Simulation summary

HfZrCN in I41md by HSE06 (remark: without LO-TO splitting) -> top optical phonon 600 cm-1
Li2InCl3 in Immm by BEEF-vdW (remark: doubtful: the result may have an error that comes from the set-up or the analysis; without LO-TO splitting) -> top optical phonon 437 cm-1
AlPGeS in P3m1 by rVV10 (remark: without LO-TO splitting) -> top optical phonon 423 cm-1
MnCo2Pb3 in Cmmm by r2SCAN (remark: without LO-TO splitting) -> top optical phonon 216 cm-1
PdCu6Zn in P4/mmm by PBEsol (remark: without LO-TO splitting) -> top optical phonon 248 cm-1
Ag2TiCrS4 in P2/m, on the lattice of Na2TiCrS4 by HSE06 (remark: without LO-TO splitting) -> top optical phonon 322 cm-1
K2VCl3F in Immm by r2SCAN (remark: not the ground state; without LO-TO splitting) -> top optical phonon 421 cm-1
BaAl2SiSe6 in P1 by r2SCAN (remark: without LO-TO splitting) -> top optical phonon 439 cm-1